Simulation summary

| crystal | symmetry | theory | shear modulus (Hill average) [GPa] | Young's modulus (Hill average) [GPa] | elastic constant C11 [GPa] | elastic constant C12 [GPa] | elastic constant C13 [GPa] | elastic constant C33 [GPa] |
|---|---|---|---|---|---|---|---|---|
| AcClHI | R3m | rVV10 | 15.26 | 38.39 | 73.33 | 20.11 | 13.63 | 26.82 |